Calculated properties

crystal, method, remark, bond dissociation enthalpy at 298 K [kJ/mol]
the gas-phase reaction GaCl2(StBu) → GaCl2 + StBu, CCSD(T)//PBE0-D3(BJ), not checked against measurements, 330.9